At the LAK on r2SCAN geometries level, an O atom (bonded to 2 In and 1 Ga; 3.81 Å from the defect) at interstitial H (charge +1; as a hydroxyl; nearest metals In at 2.4 Å, In at 2.6 Å, In at 2.7 Å, Zn at 2.7 Å and In at 3.1 Å) in In-Ga-Zn oxide (amorphous, 4:1:1 metal atomic ratio) (remark: such values missed their lab check; a learned potential made the glass; the sign means little, as η is near 1) shows a quadrupole coupling C_Q of ¹⁷O of -3.51 MHz.
At the HSE06 on r2SCAN geometries level, an O atom (bonded to 1 In and 2 Ga; 2.77 Å from the defect) at an O vacancy holding two H (charge +2; as one H on metal and a hydroxyl; the missing O was bonded to 1 In, 1 Ga and 2 Zn; nearest metals Ga at 1.9 Å, Zn at 2.1 Å, Zn at 2.5 Å, In at 2.6 Å and Ga at 3.5 Å) in amorphous InGaZnO4 (cooled at 3 K/ps) (remark: such values missed their lab check; a learned potential made the glass; includes a lasting rearrangement of the glass) shows a quadrupole coupling C_Q of ¹⁷O of 5.19 MHz.
According to r2SCAN, an O atom (neighbours Ga at 1.89 Å (which has 4 O), Zn at 2.06 Å (4 O), In at 2.11 Å (5 O), In at 2.54 Å (6 O); 3.25 Å from the defect) at interstitial H (charge -1; as H on metal; nearest metals Zn at 1.5 Å, Ga at 2.1 Å, In at 3.3 Å, Zn at 3.4 Å and Ga at 3.5 Å) in In-Ga-Zn oxide (amorphous, 1:2:1 metal atomic ratio) (remark: such values missed their lab check; a learned potential made the glass; usually not the lowest form at this charge; includes a lasting rearrangement of the glass) has a quadrupole coupling C_Q of ¹⁷O of 3.39 MHz and a field-gradient asymmetry η of 0.55.
According to r2SCAN, an O atom (bonded to 2 In and 1 Ga; 3.00 Å from the defect) at an O vacancy (charge 0; the missing O was bonded to 1 In and 2 Ga; nearest metals Ga at 1.5 Å, In at 1.7 Å, Ga at 2.9 Å, In at 3.0 Å and Zn at 3.2 Å) in In-Ga-Zn oxide (amorphous, 4:2:3 metal atomic ratio) (remark: such values missed their lab check; a learned potential made the glass) has a quadrupole coupling C_Q of ¹⁷O of 5.25 MHz and a field-gradient asymmetry η of 0.20.